With r2SCAN, we obtain for NbVCo2Ge2 (space group Pm) a mean Bader basin volume (Nb) of 13.8 Å³, a mean Bader basin volume (V) of 10.6 Å³, a mean Bader basin volume (Co) of 13.9 Å³ and a mean Bader basin volume (Ge) of 17.3 Å³.
With r2SCAN, we obtain for LaPd6Zn (space group P4/mmm) a mean Bader basin volume (La) of 17.9 Å³, a mean Bader basin volume (Pd) of 17.3 Å³ and a mean Bader basin volume (Zn) of 11.6 Å³.
Calculations on PuFr2Cl6 (space group P-3m1) with r²SCAN+U yield a mean Bader basin volume (Fr) of 43.2 Å³, a mean Bader basin volume (Pu) of 17.9 Å³ and a mean Bader basin volume (Cl) of 34.0 Å³.
With r2SCAN, we obtain for GaCoMg (space group Pmmm) a mean Bader basin volume (Mg) of 7.5 Å³, a mean Bader basin volume (Co) of 21.6 Å³ and a mean Bader basin volume (Ga) of 20.2 Å³.